Simulation summary

Q: What does PBE give for the point defect In_Ge (site 2 of 4) in Ni7PdGe4Si4 [Pm, No. 6] (dopant: In, 25%)?
A: The density of states N(E) averaged over approximately EF ± 0.4 eV is 0.313 states/eV per atom.

Q: What does LDA give for a neutral Pd vacancy (next to 4 La, 4 Pd and 4 Pt) in La2Pt3Pd3 [P-4m2] (32-atom cell) (remark: doubtful: the average over energy may be far from the value at the Fermi level itself, and can even change the other way)?
A: The density of states N(E) averaged over approximately EF ± 0.4 eV is 0.368 states/eV per atom.

Task: estimate the PBE result for the point defect W_Zr in D023 zirconium trialuminide (dopant: W, 12.5%).
Answer: density of states N(E) averaged over approximately EF ± 0.4 eV 0.307 states/eV per atom

Task: estimate the LDA result for the neutral point defect V_Si (site 3 of 4) in GeSi4C4Sn [P3m1, No. 156] (calculated in a cell of 30 atoms).
Answer: density of states N(E) averaged over approximately EF ± 0.4 eV 0.198 states/eV per atom

Q: What does LDA give for the point defect C_B (site 2 of 3) in TiThB4 [Cmmm, No. 65] (dopant: C, 12.5%)?
A: The density of states N(E) averaged over approximately EF ± 0.4 eV is 0.272 states/eV per atom.

Q: What does r2SCAN give for the point defect Ga_Li in lithium aluminide [I41/amd, No. 141] (biaxial ε∥ = -0.75% on (001), doping level 1/16)?
A: The density of states N(E) averaged over approximately EF ± 0.4 eV is 0.163 states/eV per atom.

Q: What does r2SCAN give for a neutral O interstitial in HfTiSi4 [F222] (36-atom cell)?
A: The density of states N(E) averaged over approximately EF ± 0.4 eV is 0.301 states/eV per atom.

Task: estimate the r2SCAN result for W3Mo5N8 [P-6m2].
Answer: density of states N(E) averaged over approximately EF ± 0.4 eV 0.363 states/eV per atom